formula & system & functional & remark & trap level E$_{t}$ − E$_{v}$ (2+/1+) [eV] & trap depth E$_{c}$ − E$_{t}$ (2+/1+) [eV] \\
\hline
zinc-blende BP & Ta interstitial (Ta$_{\mathrm{i}}$) & r2SCAN with HSE06 band edges & a lower state may be missing; spin-orbit coupling matters here, and is left out; less sure for a partly filled d or f shell; a charge may not be stable & 0.19 & 1.77 \\